{"formula": "C2HCsN8", "sg": "Pc", "xc": "r2SCAN+rVV10", "calculated Eg [eV]": 4.18}
{"formula": "Zn2CdK2Te4", "sg": "C2/m", "xc": "r2SCAN with spin–orbit coupling", "r2SCAN Eg w/ SOC [eV]": 1.29}